PBEsol gives Co incorporated on the Fe sublattice (site 1 of 2) in AlFe6Ge (space group P-6m2) (1 in 18) a density of states within about 0.4 eV of the Fermi level of 0.877 states/eV per atom, a spin polarisation near the Fermi level of -19.06 %, a net spin moment of the cell of 36.35 μB and a largest spin moment on one atom of 2.170 μB. r2SCAN+SOC gives C3HfNbTa (space group P4mm) a density of states within about 0.4 eV of the Fermi level of 0.287 states/eV per atom. LDA predicts that As4Ru6Y (space group P-6m2) has a density of states within about 0.4 eV of the Fermi level of 0.577 states/eV per atom. r2SCAN+D4 predicts that As incorporated on the O sublattice (next to 1 Cu) in Ca2CuO3 (space group Immm) (1 in 15) has a density of states within about 0.4 eV of the Fermi level of 0.228 states/eV per atom. OFR2 gives Sb incorporated on the Si sublattice in AuIr2Si2 (space group I4/mmm) (1 in 18) a density of states within about 0.4 eV of the Fermi level of 0.200 states/eV per atom. r2SCAN gives CaMnNiP2 (space group I-4m2) (remark: doubtful: it relaxed to a cell whose proportions differ from the given one's by over 8%) a density of states within about 0.4 eV of the Fermi level of 0.475 states/eV per atom. PBEsol predicts that Ga9In2Mg (space group P4/mmm) has a density of states within about 0.4 eV of the Fermi level of 0.407 states/eV per atom. PBEsol predicts that a neutral Co antisite on the Hf site in Co5Hf (space group F-43m) (24-atom cell) has a density of states within about 0.4 eV of the Fermi level of 1.310 states/eV per atom, a spin polarisation near the Fermi level of -65.02 %, a net spin moment of the cell of 30.7 μB and a largest spin moment on one atom of 1.769 μB. r2SCAN+SOC predicts that a neutral Sn antisite on the Mg site in Mg3Rh2RuSn3 (space group P-62m) (27-atom cell) has a density of states within about 0.4 eV of the Fermi level of 0.412 states/eV per atom. GAM predicts that Ti5CuSb3 (space group P63/mcm) has a density of states within about 0.4 eV of the Fermi level of 0.788 states/eV per atom. r2SCAN+SOC gives Nb incorporated on the Ta sublattice (site 4 of 5) in MoTa7 (space group Pmmm) (1 in 28) a density of states within about 0.4 eV of the Fermi level of 1.131 states/eV per atom. r2SCAN gives C substituting for N (site 5 of 7) in Hf5ZrVN7 (space group R3m) (14.3% C) (remark: not the ground state; doubtful) a density of states within about 0.4 eV of the Fermi level of 0.392 states/eV per atom.